Computed values

Ca4SSe3 in Cmmm, -3.6% biaxial strain in the (001) plane, other dimensions held
functional: DD-RSH-CAM
calculated smallest direct gap: 3.327 eV

rhombohedral F6SnZn in R-3
functional: M06-2X
calculated smallest direct gap: 8.107 eV

rhombohedral F6NaSb in R-3, on the lattice of NaBiF6
functional: DFT-PBEsol
calculated smallest direct gap: 5.080 eV

rhombohedral Al2Ga2N5Sc in R3m, +0.5% biaxial strain in the (0001) plane
functional: TASK
calculated smallest direct gap: 3.767 eV